Formula, Space group, Case, Theory, Remark, Result
diamond cubic Si, -, "migration of the sodium interstitial, path: the lowest for long-range travel, charge +1", GGA-PBEsol, the same calculation in r2SCAN missed its lab check, "activation volume for migration (positive when the barrier increases with pressure) 3.2 Å³; biaxial strain sensitivity of the activation energy for migration, (001) plane, tension positive -23 meV/%; lower limit over orientations of the slope of hopping barrier versus tensile strain, uniaxial loading along [110] -47 meV/%; maximum strain derivative of the migration barrier over orientations, uniaxial stress along [110] (tensile strain positive) 26 meV/%"
3C-SiC, F4̄3m, "migration of the ruthenium interstitial, path: the lowest for long-range travel, charge +2", r²SCAN, a rival form or path lies close; not checked against measurements, "activation volume for migration (positive when the barrier increases with pressure) 2.9 Å³; biaxial strain sensitivity of the activation energy for migration, (001) plane, tension positive, signed minimum over orientations -112 meV/%; dE_m/dε for in-plane biaxial strain, (001) plane (ε > 0 in tension, max. over orientations) -27 meV/%; lower limit over orientations of the slope of hopping barrier versus tensile strain, uniaxial loading along [110] -79 meV/%; maximum strain derivative of the migration barrier over orientations, uniaxial stress along [110] (tensile strain positive) 32 meV/%"
wurtzite GaN, P63mc, "W migration by the interstitial mechanism, path: the lowest for long-range travel within one plane, charge +2", GGA-PBEsol, a rival form or path lies close; not checked against measurements, activation volume for migration (positive when the barrier increases with pressure) 0.6 Å³
Ge-I, -, "migration of the magnesium interstitial, path: the lowest for long-range travel, charge +2", r²SCAN, this method missed its lab check, "activation volume for migration (positive when the barrier increases with pressure) 5.4 Å³; biaxial strain sensitivity of the activation energy for migration, (001) plane, tension positive -32 meV/%; lower limit over orientations of the slope of hopping barrier versus tensile strain, uniaxial loading along [110] -32 meV/%; maximum strain derivative of the migration barrier over orientations, uniaxial stress along [110] (tensile strain positive) 1 meV/%"
α-quartz SiO2, P3221, "As migration by the interstitial mechanism, path: the lowest for long-range travel along one line, charge -1", r²SCAN, a rival form or path lies close; depends on the cell's size; not checked against measurements, "activation volume for migration (positive when the barrier increases with pressure) 0.2 Å³; biaxial strain sensitivity of the activation energy for migration, (001) plane, tension positive -46 meV/%; lower limit over orientations of the slope of hopping barrier versus tensile strain, uniaxial loading along [100] -110 meV/%; maximum strain derivative of the migration barrier over orientations, uniaxial stress along [100] (tensile strain positive) 31 meV/%"
MnP-type NiSi, Pnma, "Pt migration by the vacancy mechanism, path: the lowest for long-range travel along one line, on Ni's site, paired with a vacancy of Ni", RPBE, a rival form or path lies close; not checked against measurements, "activation volume for migration (positive when the barrier increases with pressure) 3.5 Å³; biaxial strain sensitivity of the activation energy for migration, (001) plane, tension positive -2 meV/%; strain derivative of the migration barrier for uniaxial stress along [100] (tensile strain positive) 22 meV/%"
HfZrO4, Pc, "H migration by the interstitial mechanism, an ordered alloy, path: the lowest for long-range travel within one plane, charge +1", GGA-PBEsol, a rival form or path lies close; not checked against measurements, "activation volume for migration (positive when the barrier increases with pressure) 0.6 Å³; biaxial strain sensitivity of the activation energy for migration, (001) plane, tension positive -43 meV/%; strain derivative of the migration barrier for uniaxial stress along [100] (tensile strain positive) -21 meV/%"
HfO2, Pca21, "N migration by the interstitial mechanism, path: the lowest for long-range travel along one line, charge -3", r²SCAN, depends on the cell's size; a rival form or path lies close; not checked against measurements, "activation volume for migration (positive when the barrier increases with pressure) -2.6 Å³; biaxial strain sensitivity of the activation energy for migration, (001) plane, tension positive 144 meV/%; strain derivative of the migration barrier for uniaxial stress along [100] (tensile strain positive) 71 meV/%"
hcp Ru, P63/mmc, "Mn migration by the vacancy mechanism, path: the lowest for long-range travel, on Ru's site, paired with a vacancy of Ru", RPBE, a rival form or path lies close; the same calculation in PBEsol missed its lab check, "activation volume for migration (positive when the barrier increases with pressure) 1.4 Å³; biaxial strain sensitivity of the activation energy for migration, (001) plane, tension positive -60 meV/%; lower limit over orientations of the slope of hopping barrier versus tensile strain, uniaxial loading along [100] -48 meV/%; maximum strain derivative of the migration barrier over orientations, uniaxial stress along [100] (tensile strain positive) 19 meV/%"
Mo, Im-3m, "V migration by the vacancy mechanism, path: the lowest for long-range travel, on Mo's site, paired with a vacancy of Mo", GGA-PBEsol, a rival form or path lies close; this method missed its lab check, "activation volume for migration (positive when the barrier increases with pressure) 1.0 Å³; biaxial strain sensitivity of the activation energy for migration, (110) plane, tension positive, signed minimum over orientations -51 meV/%; dE_m/dε for in-plane biaxial strain, (110) plane (ε > 0 in tension, max. over orientations) 14 meV/%; strain derivative of the migration barrier for uniaxial stress along [100] (tensile strain positive) -8 meV/%"
fcc Al, -, "aluminum-vacancy-assisted migration of aluminum-site tungsten, path: the lowest for long-range travel", RPBE, the same calculation in PBEsol missed its lab check, "activation volume for migration (positive when the barrier increases with pressure) 3.9 Å³; biaxial strain sensitivity of the activation energy for migration, (111) plane, tension positive, signed minimum over orientations -53 meV/%; dE_m/dε for in-plane biaxial strain, (111) plane (ε > 0 in tension, max. over orientations) 13 meV/%; lower limit over orientations of the slope of hopping barrier versus tensile strain, uniaxial loading along [100] -81 meV/%; maximum strain derivative of the migration barrier over orientations, uniaxial stress along [100] (tensile strain positive) 32 meV/%"
m-ZrO₂, -, "migration of the sodium interstitial, path: the lowest for long-range travel within one plane, charge +1", r²SCAN, a rival form or path lies close; not checked against measurements, "activation volume for migration (positive when the barrier increases with pressure) 5.1 Å³; biaxial strain sensitivity of the activation energy for migration, (001) plane, tension positive -157 meV/%; strain derivative of the migration barrier for uniaxial stress along [100] (tensile strain positive) -21 meV/%"
wurtzite AlN, P6₃mc, "migration of the vanadium interstitial, path: the lowest for long-range travel within one plane, charge +2", r²SCAN, depends on the cell's size; a rival form or path lies close; not checked against measurements, activation volume for migration (positive when the barrier increases with pressure) 5.0 Å³
cubic GaAs, -, "migration of the oxygen interstitial, path: the lowest for long-range travel, charge 0", r²SCAN, this method missed its lab check, "activation volume for migration (positive when the barrier increases with pressure) 0.2 Å³; biaxial strain sensitivity of the activation energy for migration, (001) plane, tension positive, signed minimum over orientations -17 meV/%; dE_m/dε for in-plane biaxial strain, (001) plane (ε > 0 in tension, max. over orientations) 32 meV/%; lower limit over orientations of the slope of hopping barrier versus tensile strain, uniaxial loading along [110] -8 meV/%; maximum strain derivative of the migration barrier over orientations, uniaxial stress along [110] (tensile strain positive) 38 meV/%"
Cu, Fm-3m, "O migration by the interstitial mechanism, path: the lowest for long-range travel", RPBE, the same calculation in PBEsol missed its lab check, "activation volume for migration (positive when the barrier increases with pressure) 1.9 Å³; biaxial strain sensitivity of the activation energy for migration, (111) plane, tension positive, signed minimum over orientations -107 meV/%; dE_m/dε for in-plane biaxial strain, (111) plane (ε > 0 in tension, max. over orientations) 9 meV/%; strain derivative of the migration barrier for uniaxial stress along [100] (tensile strain positive) -3 meV/%"